Crystal & Symmetry & Case & Functional & Remark & Result \\
\hline
interstitial Zn in a bond-switching model of normal-density amorphous SiO$_{2}$ & - & charge 0, mean over cells & DD-PBE0 on r2SCAN geometries & not checked against measurements; the glass is a bond-switching model & barrier to migrate 10 Å from its lowest site 1.21 eV \\
amorphous In-Zn oxide (In:Zn = 5:1) & - & Zn atom (neighbours O at 1.94, 1.98 and 2.05 Å; H at 1.73 Å; nearest metal Zn at 3.07 Å; 1.73 Å from the defect) at an O vacancy holding two H (charge +2; as one H on metal and a hydroxyl; the missing O was bonded to 4 In and 1 Zn; nearest metals Zn at 2.0 Å, In at 2.3 Å, In at 2.6 Å, In at 2.7 Å and In at 2.8 Å) & r2SCAN meta-GGA & not checked against measurements; a learned potential made the glass; without the cell's charged background, about 0.2 eV higher per unit of positive charge; with the core hole its sign may differ & initial-state Zn 1s binding-energy shift (relative to its element's mean in the defect-free film) 0.83 eV; initial-state Zn 1s binding-energy shift (relative to the same atom without the defect) 0.90 eV \\
gaseous SbH2(NH2)⁺ & - & doublet, cation of: amidodihydridoantimony & ωB97X-D3(BJ) & - & Sb-H distance (center to ligand) 1.682 Å; Sb-N distance 1.966 Å; H-Sb-H angle 107 degrees; H-Sb-N angle 101 degrees \\
bare Cu(111) & - & band of the C-H stretch of CH bonded to two C (4 modes per cell) at the reacting site after the step aniline → NHPh* + H* (aniline dissociates at a bond to H), 0.9 nm² cell & DFT (PBEsol) & not checked against measurements; the product may have lower forms & infrared intensity (per cell, field normal to the surface) 1.0 km/mol \\
vapor-phase elimination of atomic Cl from AlHFCl to give AlHF & - & - & CCSD(T)//ωB97X-D3(BJ) & not checked against measurements & bond dissociation energy at 0 K 5.10 eV \\
Hf$_{2}$PbC & P6$_{3}$/mmc, hexagonal & - & r2SCAN with spin–orbit coupling + Boltzmann transport & the same calculation in r2SCAN missed its lab check & phonon-limited resistivity at 673 K (along a) 33.4 μΩ cm; phonon-limited resistivity at 673 K (along c) 216 μΩ cm; phonon-limited resistivity at 673 K (averaged over directions) 46.6 μΩ cm \\
amorphous oxide with a metal composition of In:Ga:Zn = 3:1:1 & - & O atom (bonded to 1 In and 2 Zn; 3.60 Å from the defect) at interstitial H (charge -1; as a hydroxyl; nearest metals In at 2.7 Å, In at 2.8 Å, In at 2.9 Å, Ga at 2.9 Å and Zn at 3.1 Å) & r2SCAN meta-GGA & such values missed their lab check; a learned potential made the glass; it may ionize in a larger cell; metals trap two of the electrons, and in HSE06 such forms are almost never as stable as charge +1; includes a lasting rearrangement of the glass & quadrupole coupling C_Q of ¹⁷O 5.13 MHz; field-gradient asymmetry η 0.57 \\
the gas-phase dissociation Ni(CO)3(py)⁺ → Ni(CO)2(py) + CO⁺ & - & py: pyridine & ωB97M-V//ωB97X-D3(BJ) & not checked against measurements; the double hybrid and the other functionals disagree & dissociation energy at 0 K 8.73 eV \\
Zr-substituted perovskite BaTiO$_{3}$ (7 Zr on Ti sites per 8 formula units) & - & one quasi-random cell, stress-free, space group P1, pseudocubic axes a ≤ b ≤ c, single domain at 0 K and fixed strain & r2SCAN+rVV10 with PBEsol's Born charges and ε∞ & this method missed its lab check; functionals disagree on whether it's polar; the cell is polar, so this may be a frozen ferroelectric's response; its symmetry isn't settled & lowest principal static permittivity 107; middle principal static permittivity 144; highest principal static permittivity 151 \\
RuAl & Pm$\bar{3}$m, cubic & suspended 0.58 nm diameter [100]-oriented nanowire, 6 atoms per repeat, as Al3Ru3 & PBEsol on rescaled r2SCAN geometries & - & density of states at the Fermi level 1.24 states/(eV atom) \\
rutile TiO2 with 1 Mg for Ti and 1 O vacancy in 12 formula units & - & lowest arrangement found, stress-free, space group Pm, the ideal rutile cell's axes a ≤ b, single domain at 0 K and fixed strain & DFT (PBEsol) & the same calculation in r2SCAN+rVV10 missed its lab check; seems to include a switch that may be irreversible; the cell is polar, so this may be a frozen ferroelectric's response; undoped rutile TiO2 comes out much too soft & permittivity between fields of ±1 MV/cm (along c) 273; polarization induced by 1 MV/cm (along c, in the stiffer sense) 13.33 μC/cm²; energy density stored at 1 MV/cm (along c, in the stiffer sense) 5.32 J/cm³; polarization induced by 1 MV/cm (along c, in the softer sense) 34.90 μC/cm²; energy density stored at 1 MV/cm (along c, in the softer sense) 13.38 J/cm³ \\
single Nb-for-Zr substitution in a free-standing monolayer of beta-ZrNCl & - & - & HSE06 hybrid DFT & - & most stable charge with Fermi level in mid gap 1 e; highest stable charge 1 e; lowest stable charge 0.00 e \\
SiH$_{2}$Cl(ads) → SiH$_{2}$(ads) + Cl(ads) on TiSi(210) (Si termination, b < c < a setting) & - & - & harmonic transition-state theory on rev-vdW-DF2 & this method missed its lab check on barriers & log10 of the forward rate constant in s⁻¹ (200 °C) 12.2; log10 of the forward rate constant in s⁻¹ (300 °C) 12.3; log10 of the forward rate constant in s⁻¹ (400 °C) 12.4; log10 of the backward rate constant in s⁻¹ (300 °C, per site at unit coverages) 10.7 \\
dissociative attachment process e + ZnCl(OAc) → Cl⁻ + Zn(OAc) in the gas phase & - & - & B2GP-PLYP-D3(BJ)//ωB97X-D3(BJ) & not checked against measurements & thermochemical threshold energy at 0 K 0.86 eV \\
polar orthorhombic (Pca21) ZrO2 with Ge on 3.12% of the cation sites & - & stress-free, one quasi-random Zr31GeO64 cell, uniform polarization reversal through the tetragonal structure & r2SCAN+rVV10 & - & mean travel of the anions relative to the cations 0.528 Å; effective charge of an anion over its travel -1.96 e \\
amorphous InGaZnO4 with 6.9 OH per nm² & - & C atom (in C5HF6O2; bonded to 3 F and C; one of 2 alike) of reacted hexafluoroacetylacetone (enol) (split into C5HF6O2 (on Ga) and H (on O)), coverage 0.86 per nm² & r2SCAN ΔSCF on r2SCAN+rVV10 geometries & not checked against measurements; one small patch, and a learned potential made the glass; the surface is metastable, as it has a lower form; other products may be lower; less sure, as electrons probably drifted into a level that the hole pulls down & core-level C 1s binding-energy shift (relative to C bonded to 3 F and C in gaseous Hhfac, 1.32, 1.34, 1.35 and 1.54 Å from its heavy neighbours) -1.20 eV; final-state (screening) part of the C 1s shift (relative to C bonded to 3 F and C in gaseous Hhfac, 1.32, 1.34, 1.35 and 1.54 Å from its heavy neighbours) -0.93 eV \\